Calculated properties

DFT (PBEsol) run on MgNiSi (010) (space group Pnma, no. 62), 5.9 Å film finished: surface energy σ = 1.52 J/m^2
r²SCAN+SOC run on Sc2Hf3N4 (space group P-3m1), (10-10) surface, 11.0 Å film (remark: doubtful: it includes the strain energy of another functional's geometry) finished: surface energy σ = 2.80 J/m^2